Calculated properties

SiC (P6_3mc, #186), substitutional B on the Si site at the (4,1) stacking fault on the (0001) plane, 4H polytype, Zhdanov notation read towards the Si face, charge state -1; PBEsol on rescaled r²SCAN geometries (VASP) (remark: not checked against measurements; uncertain by about 0.005 eV from the potential step across the fault); segregation energy (on the site nearest the fault plane, negative if bound, from the bulk's hexagonal site, from the side of the polar fault on which the guest's energy is lower) -0.008 eV; segregation energy (on the lowest site near the fault, negative if bound, from the bulk's hexagonal site, from the side of the polar fault on which the guest's energy is lower) -0.051 eV
AlN (P6_3mc, #186), Mg_Al at the PSF on the (11-20) plane, R = 1/2[1-101], q = -1; PBEsol on r²SCAN geometries (remark: not checked against measurements); segregation energy (on the site nearest the fault plane, negative if bound) -0.237 eV